ZnTe (space group P6422), As substituting for Zn, 1 in 12 / B1WC (remark: doubtful: the run may have ended in a false, metastable or unconverged electronic or spin state) / calculated widest band gap in the vicinity of the Fermi level 0.387 eV / calculated gap between the highest occupied and lowest unoccupied levels 0.000 eV / total spin magnetic moment of the cell 0.496 Bohr magnetons / largest local magnetic moment (spin contribution) 0.138 Bohr magnetons; vs measured: undoped ZnTe (cubic, F-43m): band gap = 2.2 eV (298 K)
Sn2Si9C (space group P3m1), neutral Si-on-Sn antisite (next to 3 C and 1 Si), 36-atom cell / HSE / electronic DOS in a window of about ±0.4 eV centered on the Fermi energy 0.111 states/eV per atom
Ta5Ti (space group P21/m), (001) facet, 16.0 Å thick film / r²SCAN / electronic DOS in a window of about ±0.2 eV centered on the Fermi energy 1.443 states/eV per atom
Ni3CoFe2 (space group Cmmm) / GGA-PBEsol (remark: without LO-TO splitting) / ω_max(Γ) 287 cm-1
In4Se3S (space group Pm) / rVV10 / bulk modulus 29 GPa
ZnCu14Ge (space group Amm2), neutral Cu vacancy (V_Cu) (site 4 of 7), 48-site supercell / HISS / electronic DOS in a window of about ±0.4 eV centered on the Fermi energy 0.217 states/eV per atom
MoSeTe (space group P63mc), sheet, 2 layers / sX-LDA / calculated VBM–CBM gap 0.82 eV
La10Ge3As3 (space group P31m), neutral La vacancy (V_La) (next to 3 As, 3 Ge and 8 La), 48-site supercell / HISS / electronic DOS in a window of about ±0.4 eV centered on the Fermi energy 0.705 states/eV per atom